Task: estimate the hybrid DFT (HSE06) result for TlSmGeBr6 (P312, #149) (remark: 4f levels left out).
Answer: computed smallest direct gap 4.19 eV, computed E_g (with SOC) 3.71 eV and computed minimum direct band gap with spin-orbit coupling 3.93 eV

Q: What does r2SCAN+rVV10 give for Ru2Br5Cl (Amm2)?
A: The distance between the nearest ruthenium and chlorine atoms is 2.35 Å and the distance between the nearest ruthenium and bromine atoms is 2.47 Å.

Task: estimate the r2SCAN+rVV10 result for FrYbTe2 (R-3m).
Answer: Yb 5d contribution to N(E_F) in states per eV per Yb atom 0.067, Yb 4f contribution to N(E_F) in states per eV per Yb atom 2.59, Te 5s contribution to N(E_F) in states per eV per Te atom 0.004 and Te 5p contribution to N(E_F) in states per eV per Te atom 0.61

Task: estimate the DFT (r2SCAN) result for Ti3TaIr12 (P4/mmm, #123).
Answer: L* (CIELAB colour) 82, CIELAB a* (+ red, − green) 0.00, CIELAB b* (+ yellow, − blue) -4 and C* 4

Q: What does DFT (r2SCAN) give for Sr2CaAl9 (R-3m, #166)?
A: The second-order elastic constant C11 is 104 GPa, the second-order elastic constant C12 is 31.7 GPa, the second-order elastic constant C13 is 34.6 GPa, the second-order elastic constant C33 is 116 GPa, the second-order elastic constant C44 is 34.0 GPa and the second-order elastic constant C14 is -5.9 GPa.

Q: What does DFT (r2SCAN) give for Y6Ni2Bi (Immm)?
A: The L* (CIELAB colour) is 74, the CIELAB a* (+ red, − green) is 1, the CIELAB b* (+ yellow, − blue) is -1 and the C* is 2.

Q: What does DFT (r2SCAN) give for YAc(AsO4)2 (I-4)?
A: The distance between the nearest arsenic and oxygen atoms is 1.70 Å, the distance between the nearest yttrium and oxygen atoms is 2.40 Å and the distance between the nearest actinium and oxygen atoms is 2.54 Å.

Task: estimate the DFT (r2SCAN) result for Zn4Ga2Al3 (P3m1).
Answer: electron occupation of the 3d subshell per zinc atom 10, occupied Zn 3d band centre relative to E_F -7.86 eV, electron occupation of the 4s subshell per gallium atom 1.3, occupied Ga 4s band centre relative to E_F -5.57 eV, electron occupation of the 4p subshell per gallium atom 2.1 and occupied Ga 4p band centre relative to E_F -4.49 eV

Q: What does r2SCAN+rVV10 give for ordered AgTe0.5Se0.5S (Cc, #9)?
A: The ratio of bulk modulus to shear modulus is 2.78, the longitudinal acoustic velocity is 2.53 km/s, the transverse elastic wave velocity v_t is 1.25 km/s, the average sound speed v_avg is 1.40 km/s, the Debye temperature is 146 K and the minimum lattice thermal conductivity is 0.34 W/m·K.

Task: estimate the DFT (r2SCAN) result for HfPdCu4 (F-43m, #216).
Answer: N(E_F) 0.37 per eV per atom

Task: estimate the DFT (r2SCAN) result for BaAuAl (P2_13, #198).
Answer: N(E_F) 0.22 per eV per atom

Task: estimate the DFT (r2SCAN) result for NbMoGe (Pnma, #62).
Answer: average interband ε₂ between 800 and 2500 nm 45